Relaxed structures from a DFT study of one H2O molecule in amorphous Nb2O5

They can include metastable forms, forms that only their symmetry keeps from distorting, and reference structures, such as a clean host or a free molecule. Many lattices were held, and may come from another functional. Learned potentials proposed many of the starting structures, and made any amorphous part.

A cell of the film with one added H2O (2 H, 30 Nb and 76 O atoms), relaxed in r2SCAN+rVV10:
108
Lattice="11.7653 0.346 0.4624 0.3379 11.7713 0.1932 0.4582 0.1955 11.7374" pbc="T T T"
O 2.016 7.256 0.272
O 4.162 9.046 0.544
O 4.384 5.945 0.872
O 6.907 7.883 0.86
Nb 3.646 10.762 0.998
O 4.143 2.124 1.124
O 2.562 4.082 1.187
O 8.632 5.117 1.249
Nb 3.34 7.565 1.547
O 8.681 0.876 1.761
Nb 4.365 4.095 1.754
O 2.126 0.301 1.969
O 11.393 7.321 1.977
O 11.699 12.024 1.957
Nb 2.196 2.203 2.106
O 8.893 7.6 2.108
O 2.357 9.474 2.214
O 4.851 10.995 2.416
Nb 0.839 10.513 2.688
O 7.175 3.363 2.793
O 5.029 7.694 2.755
Nb 7.09 8.172 2.791
O 7.189 10.006 2.8
O 0.579 2.521 2.938
O 2.277 7.024 3.006
Nb 8.339 4.834 3.123
Nb 8.295 1.775 3.251
O 3.416 2.873 3.265
O 4.725 5.05 3.35
O 11.167 9.633 3.3
O 9.65 3.165 3.365
O 6.389 1.053 3.487
O 7.092 6.178 3.492
Nb 10.372 7.891 3.5
O 10.038 5.676 3.756
Nb 6.082 11.183 3.928
O 1.014 5.001 4.232
Nb 11.257 4.171 4.38
O 8.669 8.342 4.403
O 0.902 11.159 4.371
Nb 5.083 6.527 4.516
O 8.728 0.579 4.608
O 6.177 8.25 4.747
Nb 1.506 6.727 4.8
O 11.392 7.528 5.004
O 4.538 11.544 5.045
O 8.148 4.311 5.172
O 3.458 6.899 5.241
O 7.219 10.606 5.443
O 1.394 8.715 5.466
O 10.933 3.647 5.964
O 5.828 5.68 6.012
Nb 7.604 8.478 6.203
Nb 0.752 10.246 6.24
Nb 8.778 11.49 6.546
Nb 7.513 4.954 6.705
O 1.383 6.151 6.688
O 8.218 6.741 6.722
O 10.713 10.909 6.659
O 2.057 11.682 6.662
Nb 3.886 11.823 6.758
O 9.168 1.477 6.937
O 6.361 3.173 7.045
O 8.678 9.604 7.199
O 4.027 1.652 7.394
O 6.14 8.405 7.393
O 3.646 4.512 7.62
O 4.464 10.402 7.684
O 7.494 12.059 7.806
O 8.482 4.035 8.071
O 3.662 7.32 8.064
O 0.974 9.727 8.091
Nb 7.967 2.181 8.17
Nb 4.796 3.229 8.208
Nb 2.306 5.945 8.262
Nb 4.786 8.641 8.741
H 6.747 10.785 8.999
O 1.571 4.224 9.125
O 5.854 4.884 9.054
O 6.251 2.18 9.38
O 1.281 6.877 9.487
O 6.319 10.107 9.576
O 8.858 1.723 9.713
O 3.313 9.437 9.734
O 0.961 11.886 9.826
Nb 1.559 10.048 9.877
O 3.969 2.897 10.031
O 5.445 7.588 10.152
O 3.588 5.469 10.338
H 6.893 9.898 10.328
Nb 5.743 5.755 10.648
Nb 2.37 4.133 10.76
O 7.622 6.116 10.793
Nb 5.502 1.943 11.178
O 10.446 7.35 11.302
Nb 0.704 0.852 11.404
O 12.298 9.366 11.435
O 9.615 11.058 11.365
O 4.941 12.043 11.391
Nb 9.06 0.963 11.481
O 0.925 5.164 11.525
O 10.791 1.929 11.596
O 2.357 11.054 11.639
O 1.853 2.345 11.735
O 7.142 1.353 11.775
O 5.904 4.054 11.791
Nb 12.393 7.382 11.895
Nb 8.819 6.917 12.041

A cell of the film with one added H2O (2 H, 30 Nb and 76 O atoms), relaxed in r2SCAN+rVV10:
108
Lattice="11.7653 0.346 0.4624 0.3379 11.7713 0.1932 0.4582 0.1955 11.7374" pbc="T T T"
O 2.073 7.252 0.259
O 4.189 9.056 0.552
O 4.425 5.951 0.897
O 6.776 7.892 0.947
Nb 3.692 10.778 0.969
O 4.184 2.114 1.089
O 8.502 5.331 1.12
O 2.63 4.071 1.174
Nb 3.347 7.571 1.547
O 8.659 0.841 1.804
Nb 4.441 4.082 1.754
O 2.122 0.312 1.905
O 11.446 7.363 1.977
O 8.909 7.789 2.006
O 11.73 11.93 1.954
Nb 2.235 2.214 2.076
O 2.37 9.482 2.184
O 4.82 11.034 2.466
O 7.127 3.394 2.63
O 0.573 2.528 2.829
O 4.999 7.711 2.826
Nb 7.1 8.203 2.827
O 7.167 10.045 2.786
Nb 0.904 10.512 2.754
Nb 8.324 4.883 2.913
O 2.258 7.038 2.998
Nb 8.242 1.846 3.221
O 3.458 2.849 3.249
O 9.624 3.225 3.154
O 4.771 5.027 3.356
O 11.231 9.651 3.395
O 6.374 1.09 3.541
O 7.114 6.212 3.452
Nb 10.381 7.915 3.469
O 10.009 5.71 3.625
Nb 6.094 11.194 3.946
Nb 11.212 4.175 4.229
O 0.993 4.957 4.152
O 8.69 8.352 4.381
O 1.111 11.171 4.438
Nb 5.093 6.523 4.508
O 8.754 0.795 4.689
Nb 1.487 6.662 4.761
O 6.2 8.261 4.788
O 8.123 4.262 5.012
O 11.384 7.486 4.976
O 3.443 6.792 5.222
O 4.643 11.386 5.209
O 7.329 10.579 5.38
O 1.417 8.636 5.499
O 10.837 3.602 5.785
O 5.883 5.706 6.006
Nb 7.629 8.541 6.216
Nb 0.8 10.183 6.233
O 10.781 10.807 6.449
Nb 8.852 11.557 6.532
Nb 7.598 4.964 6.554
O 8.282 6.769 6.622
O 1.323 6.053 6.654
O 2.281 11.412 6.881
Nb 4.084 11.733 6.947
O 6.404 3.263 7.042
O 7.093 0.607 7.267
O 9.42 1.243 7.279
O 8.67 9.697 7.263
O 4.062 1.676 7.409
O 6.211 8.388 7.461
O 3.676 4.515 7.613
O 8.601 4.004 7.891
O 3.626 7.261 7.924
O 4.833 10.476 8.015
O 0.753 9.686 8.118
Nb 8.034 2.198 8.154
Nb 4.859 3.258 8.19
Nb 2.255 5.875 8.219
Nb 4.704 8.53 8.681
O 1.599 4.187 9.123
O 5.863 4.885 9.104
O 6.317 2.189 9.359
O 1.302 6.847 9.464
H 8.958 8.814 9.577
O 3.207 9.371 9.588
O 8.852 1.895 9.8
Nb 1.48 10.041 9.835
O 0.855 11.87 9.884
O 4.028 2.896 10.037
O 5.399 7.644 10.136
O 3.616 5.473 10.348
O 8.604 8.926 10.475
Nb 5.756 5.774 10.673
O 7.611 6.231 10.725
Nb 2.428 4.117 10.761
H 8.99 9.804 10.813
Nb 5.55 1.938 11.151
O 10.557 7.257 11.337
O 9.63 11.135 11.306
Nb 0.647 6.995 11.43
O 5.079 11.994 11.367
Nb 0.75 0.823 11.451
Nb 9.105 1.057 11.5
O 0.988 5.134 11.547
O 12.316 9.356 11.458
O 2.454 11.086 11.549
O 10.829 1.965 11.702
O 1.899 2.333 11.715
O 7.205 1.46 11.813
O 5.952 4.083 11.778
Nb 8.752 7.211 11.889

A cell of the film with one added H2O (2 H, 30 Nb and 76 O atoms), relaxed in r2SCAN+rVV10:
108
Lattice="11.7653 0.346 0.4624 0.3379 11.7713 0.1932 0.4582 0.1955 11.7374" pbc="T T T"
O 2.004 7.217 0.28
O 4.271 9.067 0.544
O 4.346 5.979 0.869
O 6.857 7.823 0.984
Nb 3.82 10.811 0.988
O 4.11 2.12 1.081
O 2.492 4.074 1.084
O 8.528 5.081 1.383
Nb 3.356 7.615 1.501
O 8.916 0.957 1.734
O 11.941 11.551 1.655
Nb 4.25 4.099 1.768
O 2.185 0.277 1.978
Nb 2.116 2.137 1.986
O 2.377 9.476 2.049
O 11.401 7.246 2.129
O 8.862 7.578 2.209
O 4.787 10.945 2.672
O 0.524 2.528 2.846
O 4.997 7.725 2.82
Nb 0.834 10.292 2.786
O 7.16 3.331 2.946
O 2.292 7.032 2.95
Nb 7.045 8.145 2.89
O 7.209 9.978 2.885
Nb 8.324 1.733 3.236
O 3.318 2.914 3.163
Nb 8.27 4.814 3.296
O 6.441 0.983 3.441
O 4.625 5.082 3.366
O 11.022 9.592 3.365
O 9.606 3.172 3.517
O 7.009 6.172 3.584
Nb 10.257 7.849 3.661
O 10.01 5.673 3.836
Nb 6.091 11.143 4
O 1.012 5.073 4.132
O 0.772 11.433 4.203
Nb 11.279 4.164 4.371
O 8.78 0.544 4.583
Nb 4.995 6.546 4.551
O 8.618 8.274 4.553
Nb 1.474 6.79 4.695
O 1.359 9.007 4.66
O 6.126 8.261 4.864
O 11.34 7.556 5.155
O 8.12 4.462 5.329
O 3.37 7.025 5.253
O 4.746 11.43 5.393
O 7.327 10.547 5.489
Nb 0.79 10.307 5.944
O 11.088 3.638 5.974
O 5.717 5.714 6.059
Nb 7.491 8.599 6.373
Nb 8.801 11.537 6.547
O 1.336 6.211 6.631
O 10.78 10.989 6.641
O 2.099 11.59 6.627
O 9.213 1.521 6.937
Nb 7.394 5.036 6.858
O 8.035 6.846 6.938
Nb 3.912 11.793 6.992
O 6.302 3.224 7.089
O 8.73 9.674 7.317
O 7.09 0.452 7.427
O 3.934 1.709 7.454
O 1.052 9.22 7.474
O 3.57 4.529 7.646
O 6.049 8.646 7.565
O 3.602 7.228 7.984
Nb 7.945 2.197 8.13
O 8.428 4.07 8.139
Nb 2.131 5.908 8.247
O 4.416 10.53 8.184
Nb 4.735 3.279 8.268
H 10.143 9.599 8.654
Nb 4.514 8.569 8.792
O 1.45 4.258 9.094
O 5.813 4.952 9.058
O 6.25 2.211 9.403
O 1.197 7.061 9.422
Nb 1.05 9.386 9.434
O 10.648 9.666 9.489
O 8.831 1.647 9.657
O 2.898 9.17 9.672
O 0.987 11.246 9.764
O 3.959 2.893 10.065
O 5.329 7.65 10.184
H 10.09 10.083 10.206
O 3.485 5.448 10.33
Nb 5.688 5.79 10.683
Nb 2.302 4.084 10.755
O 7.541 6.152 10.838
Nb 0.896 0.51 11.22
Nb 5.683 2.005 11.239
O 10.983 1.704 11.337
Nb 9.188 1.016 11.444
O 10.394 7.256 11.437
O 9.498 11.064 11.386
O 2.944 11.395 11.431
O 0.869 5.13 11.488
O 12.205 9.256 11.598
O 5.511 11.961 11.596
O 1.781 2.24 11.677
O 5.851 4.116 11.821
O 7.387 1.775 11.88
Nb 12.342 7.358 12.092
Nb 8.759 6.857 12.155
